{"compound": "Ir4SeO7", "space_group": "#148", "system": "dopants close together", "method": "HSE12s", "remark": "doubtful: it includes the strain energy of another functional's geometry", "pair association energy (negative favors association) [eV]": -0.500}
{"compound": "Sn3Y9PTe5", "space_group": "#5", "system": "two widely spaced dopants", "method": "PBEsol", "remark": "doubtful: the reference from which the result counts may be unsound", "pair association energy (negative favors association) [eV]": 0.023}
{"compound": "Sn2Cu4Be2PS7", "space_group": "#46", "system": "intermediate pair configuration", "method": "r2SCAN", "remark": "doubtful", "pair association energy (negative favors association) [eV]": -0.163}
{"compound": "Nb10LiGa7 intermetallic", "space_group": "#8", "system": "dopants close together", "method": "r2SCAN+SOC", "remark": "doubtful: it includes the strain energy of another functional's geometry", "pair association energy (negative favors association) [eV]": -1.015}
{"compound": "Pd8ON15", "space_group": "#1", "system": "intermediate pair configuration", "method": "LDA", "remark": "doubtful: it includes the strain energy of another functional's geometry", "pair association energy (negative favors association) [eV]": 0.060}
{"compound": "Y9AgPd5Cu3 intermetallic", "space_group": "#8", "system": "two widely spaced dopants", "method": "r2SCAN", "remark": "doubtful: the reference from which the result counts may be unsound", "pair association energy (negative favors association) [eV]": 0.029}
{"compound": "Fe5AgGe2 (iron silver germanide)", "space_group": "#224", "system": "two widely spaced dopants", "method": "optB86b-vdW", "remark": "doubtful: it includes the strain energy of another functional's geometry", "pair association energy (negative favors association) [eV]": 0.412}
{"compound": "Sn2Cd2Pb4AsTe7", "space_group": "#1", "system": "dopants close together", "method": "PBEsol", "remark": "doubtful: the reference from which the result counts may be unsound", "pair association energy (negative favors association) [eV]": 0.095}